Ru2Hg2O7(110) surface (Fd-3m) | r2SCAN (remark: on the second side of (110), next to Hg and O) | dissociative chemisorption energy of H2 with fragments on neighbouring sites at the r²SCAN level: -1.01 eV
RuCsS2 (C2/c) | r2SCAN | net magnetization: 0.0 μB per atom
SnCaSe2 (P4/mmm), neutral Se vacancy (V_Se), μ_Se at the Se-rich limit | r2SCAN | formation enthalpy: 3.1 eV
orthorhombic Mn2GdO5 | r2SCAN | elastic shear modulus: 89 GPa | E-modulus: 228 GPa
MnCrSb2 (P-3m1) | r2SCAN | net magnetization: 1.8 μB per atom
AgBSe2 (I-42d) | HSE06 | calculated band-gap energy: 2.6 eV
Cu9Mg2Y (P63/mmc) | r2SCAN | volume: 14 Å3/atom
Zn2CuCa2P3 (P63/mmc), neutral Cu vacancy (V_Cu) | r2SCAN | ΔM_tot per vacancy: 0.00 μB
RuB4 (Pmmn) | r2SCAN | ρ_calc: 5.93 g/cc | energy relative to competing phases: 98 meV per atom | E_coh: 6.28 eV per atom | electronic DOS g(EF): 0.05 per eV per atom
SrLaTa2O3N3 (P1) | the study of doping limits (r2SCAN+rVV10, against HSE06's band edges) | n-type Fermi-level limit below EC: 0.49 eV | VBM-referenced Fermi energy at the hole-doping limit: 1.48 eV
Pd16B3 (C2/c) | r2SCAN | B0: 173 GPa
Zn3MoN4 (Pmn21) | derived from a search for surface states (r2SCAN) (remark: may differ on a face or cut of like energy) | surface band gap as a percentage of the bulk gap at the semi-local level: 93 %
Co5Mg2B4 (Fmmm) | r2SCAN | elastic shear modulus: 102 GPa | E-modulus: 258 GPa
ScLa15Si24O72 (P1) | r2SCAN | net magnetization: 0.0 μB per atom
TiGdO3 (Pnma), element: Ti | PBEsol+U+V (U and V by linear response) | band gap calculated with PBEsol+U+V: 1.82 eV
CuV2O6 (P-1), start: r²SCAN | DFT (r2SCAN) | r2SCAN mean-field band gap underlying one-shot GW: 1.44 eV
PbSe2 (P63mc) | vdW-DF-cx | E_form: -0.1 eV per atom
CdTl2GeTe4 (I-42m) | r2SCAN+rVV10 | ρ_calc: 7.24 g/cc | energy relative to competing phases: -14 meV per atom | E_coh: 2.84 eV per atom
Ca35PtN12Te18 (P1) | r2SCAN+rVV10 | net magnetization: 0.0 μB per atom
InZn3CuS5 (P1) | the study of doping limits (r2SCAN, against HSE06's band edges) | VBM-referenced Fermi energy at the hole-doping limit: 0.48 eV | n-type Fermi-level limit below EC: 0.511 eV
Zn4Cd11SrSe16 (I-42m) | r2SCAN+rVV10 | volume: 27 Å3/atom
SnHgAg2Te2Se2(100) surface (C2) | r2SCAN (remark: on (100), next to Se and Te) | dissociative chemisorption energy of H2 with fragments on neighbouring sites at the r²SCAN level: 1.02 eV
Hf3Ge2 (P4/mbm), dilute Cu solute | r2SCAN | dilute heat of solution of Cu: 0.53 eV | enthalpy of solution of Cu at saturation: 0.64 eV | misfit volume of Cu: -1.7 Å³ | E_bind(Cu–vac): -0.57 eV
TiZnN2 (Pna21) | a search for surface states (r2SCAN+rVV10) (remark: may differ on a face or cut of like energy) | calculated extent of unoccupied surface states into the band gap: 0.68 eV | calculated extent of occupied surface states into the band gap: 0.31 eV | calculated portion of the bandgap spanned by surface states: 0.99 eV